{"compound": "VFeAs2", "space_group": "Pmc21", "method": "r2SCAN", "electron occupation of the 4p subshell per arsenic atom": 3.8, "barycentre of the filled part of the As 4p band referenced to the Fermi energy [eV]": -3.81}
{"compound": "DyAu2Al2", "space_group": "P4/nmm", "method": "r2SCAN", "electron occupation of the 5d subshell per dysprosium atom": 2.1, "barycentre of the filled part of the Dy 5d band referenced to the Fermi energy [eV]": -2.33, "electron occupation of the 5d subshell per gold atom": 9.6, "barycentre of the filled part of the Au 5d band referenced to the Fermi energy [eV]": -5.65, "electron occupation of the 3p subshell per aluminum atom": 2.4, "barycentre of the filled part of the Al 3p band referenced to the Fermi energy [eV]": -3.40}
{"compound": "HgZnO2", "space_group": "R-3m", "method": "r2SCAN", "electron occupation of the 5d subshell per mercury atom": 9.6, "Hg 5d-band center vs. VBM (occupied states) [eV]": -7.23, "electron occupation of the 3d subshell per zinc atom": 9.9, "Zn 3d-band center vs. VBM (occupied states) [eV]": -4.41, "electron occupation of the 2p subshell per oxygen atom": 5.2, "O 2p-band center vs. VBM (occupied states) [eV]": -2.87}
{"compound": "CaZr2Pd9", "space_group": "P4/mmm", "method": "r2SCAN", "electron occupation of the 4d subshell per zirconium atom": 2.8, "barycentre of the filled part of the Zr 4d band referenced to the Fermi energy [eV]": -3.13, "electron occupation of the 4d subshell per palladium atom": 9.4, "barycentre of the filled part of the Pd 4d band referenced to the Fermi energy [eV]": -2.84}